Simulation summary

* orthorhombic Pt2AuCu3Pd2 in Fmmm: DFT (LDA) (remark: doubtful: it includes the strain energy of another functional's geometry) E_mix (ref. Pt2AuCu5 and Pt2AuPd5, both I4/mmm) 12.63 meV atom⁻¹
* Pt2AuCu2Pd3 in C2/m: DFT-r2SCAN (remark: doubtful) E_mix (ref. Pt2AuCu5 and Pt2AuPd5, both I4/mmm) -4.902 meV atom⁻¹